DFT results

r2SCAN+rVV10 predicts that Zn incorporated on the Pd sublattice (Zn_Pd) in hexagonal Au3Ga2Pd3 in #189 (1/9 substitution) (remark: doubtful) has a substitution energy E_sub of 0.7 eV.
LDA predicts that a neutral Ca-on-Sb antisite (9-fold site) in CaCu6Sb4 in P3 (33-atom cell) has a near-Fermi-level density of states (DOS, window half-width ≈ 0.4 eV) of 0.362 states/eV per atom.
r2SCAN+rVV10 gives the (100) tetragonal ordered Rb0.5Li0.5Cl surface in #129 (film thickness 7.1 Å) a γ_surf of 0.3 J/m^2.
r2SCAN gives the (10-11) rhombohedral Pt2Sn5 surface in #166 (film thickness 7.8 Å) a γ_surf of 0.5 J/m^2.